Calculated properties

Formula & Space group & Case & Functional & Remark & Minimum Gd–O interatomic distance in charge state +1 [Å] & Displacement of Gd from the lattice site in charge state +1 [Å] & Minimum Gd–O interatomic distance in charge state 0 [Å] & Displacement of Gd from the lattice site in charge state 0 [Å] & Minimum Gd–O interatomic distance in charge state -1 [Å] & Displacement of Gd from the lattice site in charge state -1 [Å] \\
\hline
rhombohedral Pb$_2$ZrTiO$_6$ & R3m, no. 160 & substitutional Gd impurity at the Ti site (GdTi) & DD-RSH-CAM & this charge state isn't settled & 2.14 & 0.17 & 2.18 & 0.12 & 2.17 & 0.02 \\